First-principles data

Crystal	Space group	System	Functional	Distance from the Ir atom to its nearest neighbour, N (charge +2) [Å]	Displacement of the Ir atom from the lattice site (charge +2) [Å]	Distance from the Ir atom to its nearest neighbour, N (charge +1) [Å]	Displacement of the Ir atom from the lattice site (charge +1) [Å]	Distance from the Ir atom to its nearest neighbour, N (charge 0) [Å]	Displacement of the Ir atom from the lattice site (charge 0) [Å]
orthorhombic Si2CN4	Aea2	iridium substituting for silicon	DFT (r2SCAN)	1.85	0.23	1.86	0.28	1.93	0.39
monoclinic ordered In0.125Al0.875N	Cm	iridium substituting for indium, alloy with an ordered atomic arrangement	hybrid DFT (HSE06)	1.90	0.12	1.95	0.17	2.00	0.10
monoclinic Al7BN8	Cm	iridium substituting for boron, alloy with an ordered atomic arrangement	DD-RSH-CAM	1.91	0.28	1.99	0.31	2.07	0.29